r²SCAN gives TlPdPS$_{4}$ (#132) a high-frequency relative permittivity of 5.05.
r²SCAN gives Nd$_{2}$VO$_{4}$(PO$_{4}$) (#7) (temperature: 300) a lattice thermal conductivity κ$_{L}$ in the c direction at 300 K from the phonon BTE with the r2SCAN functional of 2.64 W/m·K.
r2SCAN+rVV10 gives CsAu$_{3}$Te$_{2}$ (#164) an atomic volume of 33.3 Å³ per atom.
GGA-PBEsol predicts that YOsBeH$_{6}$ (#216) has an enthalpy of formation of -0.20 eV per atom.
r2SCAN+rVV10 predicts that LiBaP (#129) (gap: G0W0, wavelength: 589, thickness: 100) has a theoretical Kane parameter E$_{p}$ for the transition across the lowest direct bandgap of 1.92 eV.
HSE predicts that K$_{2}$ThSb$_{2}$ (#164) has a theoretical electronic band gap of 1.25 eV.
r²SCAN gives NaRhTe2 (R-3m) a high-frequency relative permittivity of 15.45.
r2SCAN+rVV10 gives cubic CsSnBr$_{3}$ (#221) an enthalpy of formation of -1.35 eV per atom.
HSE predicts that Bi2GaReO8 (Pm) has a theoretical electronic band gap of 3.34 eV.
r²SCAN gives CaSeO$_{2}$ (#143) (element: Se) a mean screening shift of the Se 3d5/2 core level of 1.68 eV.
r2SCAN+U gives FeHF$_{4}$ (#74) a density of 3.73 g/cm³ and a decomposition energy (negative if stable) of 80 meV/atom.
r2SCAN+rVV10 gives Cs3LaCl6 (Fm-3m) an atomic volume of 42.5 Å³ per atom.
at 0 K, r2SCAN+rVV10 predicts that AgGaSiTe4 (I-4) has a max. clamped EO coefficient r$_{ij}$ of 7.08 pm/V, a max. n³r^S of 213.7 pm/V and a best-direction ratio of clamped n³r to the dielectric constant along the field of 18.57 pm/V.
r²SCAN gives LiMg$_{2}$Au (#225) a total magnetic moment per atom of 0.00 μB per atom.
GGA-PBEsol predicts that LiAlSi (#186) (wavelength: 250, thickness: 10) (remark: only rough, in a semimetal) has a median-to-maximum ratio of the plasma frequencies along the three principal axes of 0.90.
r²SCAN predicts that AcGe (#63) has an atomic volume of 30.2 Å³ per atom.